First-principles data

With DFT (PBEsol), we obtain for hexagonal CaTe [P63/mmc] (P = 1.5 GPa, initial structure: wurtzite) an enthalpy per atom referenced to the NiAs-type polymorph of 180.5 meV/atom.